{"compound": "hydroxylated (1̄11) surface of monoclinic HfO₂ with 2.3 terminal and 2.3 bridging OH groups per nm²", "system": "C atom (in C3NiO3; bonded to O and Ni; one of 2 alike) of the adsorbed product of the step Ni(CO)4 → Ni(CO)3* + CO, coverage 0.76 × 10¹⁴ cm⁻²", "method": "r²SCAN ΔSCF on r²SCAN+rVV10 geometries", "remark": "not checked against measurements; the product may have lower forms", "initial-state contribution to the C 1s XPS shift relative to C bonded to O and Ni in the isolated Ni(CO)₄ molecule [eV]": -0.42}